Calculated properties

Ag1 O6 Ta1 W1 [R3, No. 146]; mTASK; calculated direct–fundamental gap difference E_dir − Eg with the mTASK functional: 0.05 eV